Calculated properties

According to r2SCAN meta-GGA, NbLi2S3 [P-1] has a volume of 16.9 Å³/atom.
According to r2SCAN meta-GGA, Sn3Rh4La2Sb [P-4m2] has a states at the Fermi level per eV per atom of its element (La 5d) of 0.71, a states at the Fermi level per eV per atom of its element (La 4f) of 0.076, a states at the Fermi level per eV per atom of its element (Rh 4d) of 0.49, a states at the Fermi level per eV per atom of its element (Sn 5s) of 0.038, a states at the Fermi level per eV per atom of its element (Sn 5p) of 0.42 and a states at the Fermi level per eV per atom of its element (Sb 5s) of 0.017.
At the r2SCAN meta-GGA level, C14 HfFe2 [P63/mmc] shows a states at the Fermi level per eV per atom of its element (Hf 5d) of 0.47 and a states at the Fermi level per eV per atom of its element (Fe 3d) of 0.40.
According to r²SCAN+rVV10, Ce2Tl3LiS6 [C2/m] has an energy above hull of 30 meV/atom, a cohesive energy of 4.36 eV/atom, a density of 5.88 g/cm³ and a formation energy with spin-orbit coupling of -1.343 eV/atom.